Computed values

FrRbAg₂Te₂ in P3̄m1, trigonal (at 1.5 GPa) was studied in r2SCAN meta-GGA (remark: without LO-TO splitting), where its highest Γ-point phonon frequency equals 140 cm-1.